| crystal | case | functional | remark | result |
|---|---|---|---|---|
| amorphous organosilicate dielectric (SiCOH) averaging 0.33 methyl groups per silicon atom (simulated as Si30C10O55H30) | reaction Si-CH3 + HCl → Si-Cl + CH4 of one molecule with one Si-CH3 bond, at one 1.84 Å bond picked for a low product, with the attacked Si bonded to 3 O and 1 C, and the leaving C to 3 H and 1 Si at angles of 111°, 111° and 111° to the bond | r2SCAN+rVV10 | barely checked against measurements; the glass is a bond-switching model; probably about 0.2 eV too low, to judge by coupled cluster on molecules | reaction barrier measured from the free molecule and the empty glass 1.79 eV; barrier to reaction from the molecule's energetically most favourable state beside the bond 2.19 eV |
| OH-terminated amorphous HfO2 (6.7 OH nm⁻²) | reaction O-[C6H11]* + HfCl4 → O-HfCl3* + [C6H11]Cl at a full inhibitor layer of 3-hexyne (bound by hexyne + H* → C6H11*; 2.5 per nm²), 1.19 nm² cell | r2SCAN+rVV10 | not checked against measurements; from a constrained structure, not a true saddle; one patch of a glass that a learned potential made | transition-state energy relative to the separated reactants 0.50 eV; reaction barrier from the adsorbed state 2.06 eV |
| bare Pt(111) surface | reaction Hf(NMe2)4 → Hf(NMe2)3* + NMe2* (Hf(NMe2)4 = tetrakis(dimethylamido)hafnium) at a full inhibitor layer of aniline (bound by aniline → aniline*; 1.8 per nm²), 1.67 nm² cell | rev-vdW-DF2//r2SCAN+rVV10 | not checked against measurements; an unconfirmed saddle; the inhibitors move aside, over an unknown barrier | transition-state energy relative to the separated reactants 0.57 eV; reaction barrier from the adsorbed state 1.57 eV; E_TS(inhibited) − E_TS(uninhibited), each at its best site 3.13 eV |
| bare TiN(100) slab | reaction [C2H5O]* + Ru(tmm)(CO)3 → [C2H5O]Ru(tmm)(CO)2* + CO (Ru(tmm)(CO)3 = tricarbonyl(trimethylenemethane)ruthenium) at a full inhibitor layer of ethanol (bound by EtOH → C2H5O* + ½ H2; 6.7 per nm²), less one molecule per cell,, 1.78 nm² cell | rev-vdW-DF2//r2SCAN+rVV10 | not checked against measurements; from a constrained structure, not a true saddle | transition-state energy relative to the separated reactants 3.52 eV; reaction barrier from the adsorbed state 4.02 eV |
| OH-terminated amorphous TiO2 (4.1 OH nm⁻²) | reaction O-H* + Hf(NMe2)4 → O-Hf(NMe2)3* + HNMe2 (Hf(NMe2)4 = tetrakis(dimethylamido)hafnium) at a full inhibitor layer of trimethoxy(propyl)silane (bound by Si(nPr)(OMe)3 + H* → SiC5H13O2* + CH4O; 2.0 per nm²), 1.46 nm² cell | HSE06-D3(BJ)//r2SCAN+rVV10 | not checked against measurements; from a constrained structure, not a true saddle; one patch of a glass that a learned potential made; other bonds change too; the top may be a constrained point on the way into the layer | transition-state energy relative to the separated reactants -0.20 eV; reaction barrier from the adsorbed state 0.77 eV; E_TS(inhibited) − E_TS(uninhibited), each at its best site 2.13 eV |
| bare Ru(0001) surface | reaction [C4H11O3P]* + Ru(chd)(CO)3 → [C4H11O3P]Ru(chd)(CO)2* + CO (Ru(chd)(CO)3 = tricarbonyl(1,3-cyclohexadiene)ruthenium) at a full inhibitor layer of butylphosphonic acid (bound by BuPO3H2 → PC4H10O3* + ½ H2; 5.7 per nm²), 1.57 nm² cell | rev-vdW-DF2//r2SCAN+rVV10 | not checked against measurements; from a constrained structure, not a true saddle; the reference layer relaxed to a lower form | transition-state energy relative to the separated reactants 7.51 eV; reaction barrier from the adsorbed state 7.92 eV |
| amorphous Si3N4 with 4.3 NH2 and 4.3 NH per 100 Å² of surface | reaction N-H* + Ru(EtCp)2 → N-Ru(EtCp)* + EtCpH (Ru(EtCp)2 = bis(ethylcyclopentadienyl)ruthenium) at a full inhibitor layer of benzoic acid (bound by PhCOOH + NH2* → C7H5O2* + NH3; 4.3 per nm²), 1.16 nm² cell | optB88-vdW//r2SCAN+rVV10 | not checked against measurements; from a constrained structure, not a true saddle; its edge-sharing tetrahedra may be unusually reactive; one patch of a glass that a learned potential made; the slab has a lower form | transition-state energy relative to the separated reactants 9.11 eV; reaction barrier from the adsorbed state 10.03 eV; E_TS(inhibited) − E_TS(uninhibited), each at its best site 7.81 eV |
| SiBCN (amorphous, 8 at% H, model formula Si28B24N54C8H10) | reaction Si-C + NH3 → Si-NH2 + H-C of one molecule with one Si-C bond, at one 1.82 Å bond picked as typical, with the attacked Si bonded to 3 N and 1 C, and the leaving C to 2 B and 2 Si at angles of 104°, 111° and 119° to the bond | r2SCAN on r2SCAN+rVV10 geometries | barely checked against measurements; the glass is a bond-switching model; other bonds change too; this glass's gap and easiest reactions may be those of defects; probably about 0.2 eV too low, to judge by coupled cluster on molecules | reaction barrier measured from the free molecule and the empty glass 9.27 eV; barrier to reaction from the molecule's energetically most favourable state beside the bond 0.65 eV |